Computed values

- HCl adsorbate on an InP(100)-(2×2) slab ending in P dimers that each hold one H atom, non-dissociative adsorption, θ = 0.72 nm⁻²: rev-vdW-DF2//r²SCAN+rVV10 (remark: not checked against measurements) adsorption energy (negative if bound) -0.37 eV
- HfO2:Mg (Pca2₁, 3.12% cation-site substitution, 1.56% of O sites vacant for charge balance), (111) thin film, in-plane biaxial strain -1%, one Hf31MgO63 quasirandom supercell, homogeneous ferroelectric switching along the Pbcm path in which O²⁻ penetrates the cation planes: r²SCAN+rVV10 (remark: this method missed its lab check; real films switch at far lower fields) intrinsic switching field from the maximum slope of the energy path, forward 17.3 MV/cm, intrinsic coercive field from max. dE/dP along the path, backward switching 17.2 MV/cm
- amorphous indium gallium zinc oxide with an atomic ratio of In:Ga:Zn = 1:1:4, Zn atom (bonded to 4 O; 3.51 Å from the defect) at interstitial H (charge -1; as H on metal; nearest metals Zn at 1.6 Å, Zn at 1.8 Å, In at 2.9 Å, Zn at 3.0 Å and In at 3.3 Å): r²SCAN (remark: not checked against measurements; a learned potential made the glass; usually not the lowest form at this charge; without the cell's charged background, about 0.2 eV higher per unit of positive charge; with the core hole its sign may differ) Zn 1s XPS binding energy shift (initial-state approximation) referenced to the mean of all Zn sites in the defect-free film -0.24 eV, change in the atom's initial-state Zn 1s binding energy on introducing the defect -0.06 eV
- orthorhombic copper monotelluride, r²SCAN geometry, a < b < c setting: HSE06 + Boltzmann transport with a constant mean free path (remark: not checked against measurements; without dispersion, so weakly bound layers or chains may lie too far apart; the lattice has imaginary phonons at 295 K in one or more functionals) three-axis average of the transverse orbital MR at a field-mean free path product of 100 T nm 1.0 %, three-axis average of the transverse orbital MR at a field-mean free path product of 1000 T nm 33 %, longitudinal orbital MR (three-axis average, field × mean free path = 100 T nm) 1.2 %, longitudinal orbital MR (three-axis average, field × mean free path = 1000 T nm) 20 %
- wurtzite AlN alloyed with Sc at 8.33% of the cation sites, (0001) film, in-plane biaxial strain +2%, a single quasi-random Al44Sc4N48 configuration: r²SCAN (remark: the same calculation in r2SCAN+rVV10 missed its lab check) thickness coupling coefficient kt² 15.3 %
- rhodium–antimony neutral-atom pair in isolation, lowest potential curve found, separated-atom asymptote set to zero: scalar-relativistic Hartree-Fock (remark: not checked against measurements) pair interaction energy at an interatomic distance of 0.35 Å 8802.9 eV, pair interaction energy at an interatomic distance of 0.4 Å 6070.9 eV, pair interaction energy at an interatomic distance of 0.45 Å 4386.4 eV, pair interaction energy at an interatomic distance of 0.5 Å 3266.9 eV, pair interaction energy at an interatomic distance of 0.6 Å 1870.5 eV, pair interaction energy at an interatomic distance of 0.7 Å 1075.0 eV
- amorphous In-Ga-O with In:Ga = 1:1, H atom (neighbours Ga at 1.98 Å (which has 3 O); nearest O at 2.51 and 2.60 Å; H at 0.843 Å) at an O vacancy holding two H (charge +1; as H2; the missing O was bonded to 3 Ga; nearest metals Ga at 1.8 Å, Ga at 2.2 Å, Ga at 2.3 Å, Ga at 3.3 Å and In at 3.4 Å): HSE06 on r²SCAN geometries (remark: a learned potential made the glass; it may ionize in a larger cell; this form is never the stable one in HSE06) integrated s spin density within the atom's PAW sphere 0.014 electrons
- aqueous-phase Ge–O bond scission by HF + H3O⁺ in the GeO2 model cluster GeCl2(OH)-OGeH3, reactants plus 3 explicit H2O, preformed etchant complex conc. 1 M, associative mechanism: LC-ωPBE-D3(BJ)/SMD//B3LYP-D4 (remark: this method missed its lab check; in ωB97M-V/SMD it lies below a neighboring minimum, so is no barrier from that side) relative Gibbs energy of TS2 (hydrogen transfer, 25 °C, separated reactants as zero) 32.4 kJ/mol
- orthorhombic (Pca2_1) Hf0.5Zr0.5O2(001) ferroelectric capacitor with O-terminated RuO2(100) electrodes at zero bias, 8 cation planes thick, ordered alloy, rutile RuO2 strained to fit the film, abrupt single-domain model, polarization counted from cubic fluorite, polarized from bottom to top, with one O moved from the film's outermost layer into the electrode at the bottom interface, one per 79 Å², neutral cell: spin-polarized r²SCAN+rVV10 on geometries relaxed without spin (remark: not checked against measurements; includes a change in the film far from the defect; an unfinished lab check has two electrodes in the wrong order; the film became distorted at an interface) ΔE for O transfer (film → electrode) 4.11 eV
- reaction intermediate of TiI4 + AlH(CH3)2 → TiHI3 + Al(CH3)2I (ligand exchange, gas phase), S = 0, new bonds formed and old bonds not yet broken: PBE0-D3(BJ)//ωB97X-D3(BJ) (remark: not checked against measurements) 298 K enthalpy referenced to the isolated reactants -95.9 kJ/mol
- reaction star-C4* → CCC* + C* on Al-terminated θ-CuAl2(001), star-C4: three bare carbon atoms around a fourth: harmonic transition-state theory on RPBE//rev-vdW-DF2 (remark: the surface itself rearranges) log10(k1/s⁻¹), forward step, T = 200 °C 7.0, log10(k1/s⁻¹), forward step, T = 300 °C 8.1, log10(k1/s⁻¹), forward step, T = 400 °C 8.9, base-10 logarithm of the per-site reverse rate constant in s⁻¹ at 300 °C and unit coverages -3.8
- nickel disilicide [No. 225], free-standing 1.24 nm thick (111) film, 12 atomic layers, Si termination top and bottom, bulk-truncated d12(Si–Ni) = 0.78 Å, ordered H adatoms (8 nm⁻²) on the top face only, 300 K, I ∥ [10-1], site-projected within atomic spheres: r²SCAN layer-resolved ballistic conductance fraction (layer 6 from the top, Si plane) 3.1 %, layer-resolved ballistic conductance fraction (layer 7 from the top, Si plane) 5.1 %, layer-resolved ballistic conductance fraction (layer 8 from the top, Ni plane) 13.7 %, layer-resolved ballistic conductance fraction (layer 9 from the top, Si plane) 4.1 %, layer-resolved ballistic conductance fraction (layer 10 from the top, Si plane) 3.2 %, layer-resolved ballistic conductance fraction (layer 11 from the top, Ni plane) 20.3 %